r2SCAN gives a neutral silicon antisite on the nickel site (Si_Ni) (next to 2 Co, 4 Ge, 2 Ni and 2 Si) in CoNi3SiGe3 [No. 6] (32 atoms/cell) a mean radial displacement of the defect's first coordination shell (positive outward) of 0.055 angstrom and a maximum atomic displacement in the host lattice of 0.233 angstrom. PBEsol gives TaW3Ag [No. 8] a closest atom–atom distance of 2.702 angstrom. PBEsol gives Hg substituting for Al (site 1 of 5) in Al5As4Sb [R3m] (1 in 20) a lattice parameter a of 4.081 angstrom, a c-axis length of 50.53 angstrom, an average nearest-neighbor distance at the 4-coordinate dopant site of 2.621 angstrom and a relative change in volume per atom of 0.631 %. AM05 gives a titanium atom occupying an aluminum lattice site (Ti_Al) (next to 4 P) in Al3P2As [No. 119] (1-in-15 replacement) a M_tot per cell of 1 μ_B and a maximum atom-resolved spin moment of 0.764 μ_B. r2SCAN predicts that Sb substituting for Zn (next to 1 Se and 3 Te) in Zn2SeTe [R3m] (1 in 14) has a M_tot per cell of 0.926 μ_B and a maximum atom-resolved spin moment of 0.222 μ_B. LDA gives a (10-10) slab of hcp Pb (thickness t = 9.0 Å) an average DOS within approximately ±0.2 eV of the Fermi level of 0.584 states/eV per atom. PBEsol predicts that a tantalum atom occupying a vanadium lattice site (Ta_V) in tetragonal rutile VO2 (1-in-8 doping, with +1.6% equibiaxial strain parallel to (001)) has a lattice parameter a of 4.612 angstrom, a c-axis length of 2.839 angstrom, an average nearest-neighbor distance at the 6-coordinate dopant site of 1.984 angstrom and a relative change in volume per atom of 2.275 %. r2SCAN predicts that a neutral Ru-on-Li antisite in LiRuZn2 [Fm-3m] (32-atom cell) has a mean radial displacement of the defect's first coordination shell (positive outward) of -0.002 angstrom and a maximum atomic displacement in the host lattice of 0.040 angstrom.